{"formula": "ZnRuY", "sg": "P-6m2, #187", "xc": "HSE12s+SOC", "calculated band gap [eV]": 0.00}